Calculated properties

rev-vdW-DF2 run on CH3O adlayer on Al-terminated Ni2Al3(10-11), simulation cell of 1.21 nm² in the surface plane (remark: not checked against measurements; the surface itself rearranges; at best metastable in rev-vdW-DF2; the program warned about an electronic state; may be far too high, as forms that rebuild the surface were set aside) finished: average formation energy per adsorbate at a coverage of 12.4 nm⁻², relative to gas-phase CH4, H2O and H2 = 0.19 eV